Calculated properties

According to DFT (r2SCAN), VP on top of SiGe(110) has an interfacial energy γ of 1.72 J m-2.
At the DFT (r2SCAN) level, Ni3Sn4 on diamond(111) shows an interfacial energy γ of 3.84 J m-2.
At the DFT (r2SCAN) level, HfNi2Ga on top of SiGe(100) shows an interfacial energy γ of 0.55 J m-2.
According to DFT (r2SCAN), TiSi2 on top of AlGaSb2(001) has an interfacial energy γ of 1.22 J m-2.
According to DFT (r2SCAN), Sc5Sn3 on top of GaSb(110) has an interfacial energy γ of -0.32 J m-2.
According to DFT (r2SCAN), Y3Si5 on top of InGaAs2(001) has an interfacial energy γ of 0.00 J m-2.
According to DFT (r2SCAN), Pd5B2 on c-BN(001) has an interfacial energy γ of 3.31 J m-2.
At the DFT (r2SCAN) level, RuSb on top of 4H-SiC(000-1) shows an interfacial energy γ of 1.21 J m-2.
At the DFT (r2SCAN) level, PdBi2 on Si(111) shows an interfacial energy γ of 0.44 J m-2.
According to DFT (r2SCAN), Er5Si3 on top of Si(100), with segregated Se has an interfacial energy γ of -0.04 J m-2.
According to DFT (r2SCAN), HfZn2 on top of GaP(100) has an interfacial energy γ of 0.22 J m-2.
At the DFT (r2SCAN) level, Ni2Si on O-terminated diamond(001) shows an interfacial energy γ of -1.20 J m-2.
At the DFT (r2SCAN) level, ScPd on top of InAlAs2(110) shows an interfacial energy γ of -0.03 J m-2.
According to DFT (r2SCAN), VPd2 on top of 4H-SiC(000-1) has an interfacial energy γ of 1.17 J m-2.
According to DFT (r2SCAN), OsB2 on top of SiGe(100) has an interfacial energy γ of 1.44 J m-2.
According to DFT (r2SCAN), Nb4N5 on top of GaAs(100) has an interfacial energy γ of 1.58 J m-2.